First-principles data

hybrid DFT (HSE06) predicts that vanadium at the silicon position next to gallium at the silicon position in 4H-silicon carbide (P63mc, #186) (4H polytype, charge -1, spin 1/2, on the hexagonal site of Si and the quasi-cubic site of Si, about Cs symmetry, nucleus: Si with 4 C at 1.84 to 1.90 Å, 3.12 Å from the atom with the most spin, mean of 2 alike) (remark: the isotropic part lacks core polarization) has a Fermi-contact hyperfine coupling a for silicon-29 of -26.3 MHz and an anisotropic HF interaction constant b for ²⁹Si (defined by A∥ = a + 2b) of -1.62 MHz.

DD-PBE0 on HSE06 geometries gives In on Si's site next to S on Si's site in diamond cubic Si (Fd-3m) (charge 0, spin 1/2, about C3v symmetry, nucleus: Si with 3 Si at 2.34 to 2.35 Å and 1 S at 2.39 Å, with the most spin, mean of 3 alike) (remark: probably depends on the cell's size; the isotropic part lacks core polarization) a Fermi-contact hyperfine coupling a for silicon-29 of -32.1 MHz and an anisotropic HF interaction constant b for ²⁹Si (defined by A∥ = a + 2b) of -11.6 MHz.